formula  case  functional  remark  ΔE_seg from a substitutional site in bulk TiSi2 (negative = attractive) [eV]
Ru_Ti at the coherent C54-TiSi2(001)/O-terminated SiO2(0001) (α-quartz) interface  Ti-site substitutional, d = 1.2 Å from the interface plane, solute density 1 per 0.59 nm², commensurate at 1:1 surface cells, rotated through 0.1°, SiO2 lattice strained by -2.9% and -3.4%, axes labelled so a < b < c  r²SCAN  not checked against measurements; an idealized interface, with no sites tried inside the SiO2  0.56
Ni substitution for Si at the (131) TB of C54 TiSi2  substituting on the most compressed Si site, one solute atom per 0.73 nm², with a the shortest axis and c the longest  r²SCAN  not checked against measurements  -0.79